Simulation summary

A Zn atom (bonded to 4 O; 3.59 Å from the defect) at an O vacancy holding one H (charge -1; as H on metal; the missing O was bonded to 2 In and 1 Zn; nearest metals In at 2.1 Å, In at 2.1 Å, Zn at 2.2 Å, Zn at 2.7 Å and Zn at 3.6 Å) in low-density a-InGaZnO4 model with ρ = 4.75 g·cm⁻³ was studied in LAK on r2SCAN geometries (remark: such values missed their lab check; a learned potential made the glass; metals trap two of the electrons, and in HSE06 such forms are almost never as stable as charge +1), where its zinc-67 quadrupolar coupling C_Q equals 11.6 MHz.